We ran r2SCAN+rVV10 on C12H16Cu3N16O2 (space group C2/m) and found that its mean Bader basin volume (Cu) is 12.7 Å³, its mean Bader basin volume (C) is 7.6 Å³, its mean Bader basin volume (O) is 12.7 Å³, its mean Bader basin volume (N) is 12.0 Å³ and its mean Bader basin volume (H) is 6.1 Å³. We ran r2SCAN+U on LiCoMnO4 (space group Imma) and found that its calculated band gap is 2.1 eV. We ran DFT (r2SCAN) on Li4CuPu3Se8 (space group C2/m) and found that its formation energy is -1.4 eV per atom. We ran r2SCAN+U on Co3Mn(PO4)4 (space group Pm) and found that its energy above hull is 45 meV/atom and its density is 3.79 g/cm³.